Calculated properties

cubic Ba2ZrSnO6 (Fm-3m), neutral Li in an interstitial position (Li_i), 40-atom cell, from the pure elements by r2SCAN => defect formation energy 3.03 eV
trigonal HfNb3V2N6 (P3m1), Zr atom occupying a Hf lattice site (Zr_Hf), 1 in 4 by PBEsol => density of states N(E) averaged over approximately E_F ± 0.4 eV 0.341 states/eV per atom